Calculated properties

The (0001) surface of trigonal Te (space group P3121) (7.9 Å film) was studied in HSEsol, where its work function φ equals 4.91 eV. When Te (hexagonal, P3121) is measured, the work function is 4.95 eV.
The (010) surface of Co2VTiSi2 (space group P21/m, monoclinic) (5.5 Å film) was studied in DFT-PBE, where its work function φ equals 4.65 eV.
Within DFT-PBE, a (110) thin film of ZnMnS2 (about 7 Å thick ({100} on the underlying cubic axes)) is found to have a work function φ of 4.22 eV.
Within DFT-PBEsol, the (10-11) surface of Fe2O3 (space group R-3c, rhombohedral) (7.8 Å film) is found to have a work function φ of 5.23 eV. Experiment gives Fe2O3 (γ, spinel type, Fd-3m) a work function of 3.9 eV.